Simulation summary

Compound; Space group; Method; Calculated band-gap energy [eV]
F4NaO2Re; P-42_1m, no. 113; HSE06; 5.0